First-principles data

* methylated a-SiO2 slab modeling SiOCH, bearing 2.8 Si-CH3 groups and 1.4 OH groups per nm², reaction O-H* + Ru(PhEt)(Et-chd) → O-Ru(PhEt)(Et-chd·H)* (Ru(PhEt)(Et-chd) = (1-ethyl-1,4-cyclohexadiene)(ethylbenzene)ruthenium) at a full inhibitor layer of (dimethylamino)trimethylsilane (bound by SiMe3(NMe2) + H* → SiC3H9* + C2H7N; 0.7 per nm²), 1.45 nm² of surface per supercell: r2SCAN+rVV10 (remark: not checked against measurements; a spectator ligand has slipped on or left its metal; one patch of a glass that a learned potential made; the slab may have a lower form) transition-state energy relative to the separated reactants 1.35 eV, inhibitor-induced shift in transition-state energy (inhibited minus uninhibited surface, each at its best site) 0.86 eV
* thermal ALD of RhSi on Si-terminated MnP-type RhSi(011) (b < a < c) using RhF6 followed by Si2H6, doses: 10 Pa for 2 s then 100 Pa for 10 s, with 5 s purges: a mean-field microkinetic model on optB88-vdW//rev-vdW-DF2 (worse than guessing on published processes) (remark: this model missed its lab check; some by-products' volatility is assumed; saturation is unsure, as dense layers rebuild the surface; self-limited growth; the amount may depend on the film's assumed reach) net GPC (Rh, 400 °C) 11 atoms/nm², net GPC (Si, 400 °C) 15 atoms/nm²
* H/Si(100)-(2×1) at one H per dimer atom, reaction MoOCl4 → MoOCl3* + Cl* (opening one of the surface's Si-Si bonds), 1.18 nm² of surface per supercell: rev-vdW-DF2//r2SCAN+rVV10 (remark: r2SCAN+rVV10 missed its lab check on barriers; a higher saddle may lie on the way; a spin crossing wasn't calculated; from a constrained structure, not a true saddle; its electronic state is in doubt; the path was followed in a higher electronic state) transition-state energy relative to the separated reactants -1.08 eV
* amorphous Ga-Zn oxide (Ga:Zn = 1:1), O atom (bonded to 1 Ga and 2 Zn at 1.81 to 1.92 Å), defect-free, quenched sample 2: r2SCAN with semicore states (remark: such values missed their lab check; a learned potential made the glass; the sign means little, as η is near 1) C_Q (e²qQ/h) of ¹⁷O 4.44 MHz